Calculated properties

ωB97M(2)//PBE0-D3(BJ) gives the gas-phase reaction tmeda → 2 CH3N(CH2)CH3 (tmeda: tetramethylethylenediamine) (remark: not checked against measurements) a reaction enthalpy at 298 K of 301.7 kJ/mol.
a collision-limit estimate on ωB97M(2)//PBE0-D3(BJ) gives the gas-phase reaction RhI → Rh + I (remark: not checked against measurements; spin-orbit coupling is treated only roughly; a ground state's spin is unsure) a log10 of an upper bound on the high-pressure rate constant in s⁻¹ (200 °C) of -16.9, a log10 of an upper bound on the high-pressure rate constant in s⁻¹ (300 °C) of -11.5 and a log10 of an upper bound on the high-pressure rate constant in s⁻¹ (400 °C) of -7.6.